Computed values

Crystal	Symmetry	Functional	Mean distance from the Ni site to its 8 nearest neighbours [Å]
Au3NiSn4	P2/m	PBE	2.711